DFT results

AsH3* on rutile TiO2(110) fluorinated with 5.2 on-top and 5.2 bridging F per nm² (associative (non-dissociative) adsorption at 0.87 nm⁻²) was studied in r²SCAN+rVV10 (remark: the surface is metastable, as it has a lower form), where its closest nonbonded contact between adsorbate As and surface F equals 3.19 Å and its largest As-H bond length change, adsorbed minus free molecule equals -0.003 Å.